Simulation summary

Within r²SCAN+rVV10, scandium monobromide (space group R3̄m) (remark: the magnetic order is undecided) is found to have a magnitude of the spin polarisation of the Fermi-level density of states of 72 % and a magnetic energy difference ΔE = E_other − EFM (lowest-energy other order) of 0.0 meV per magnetic atom.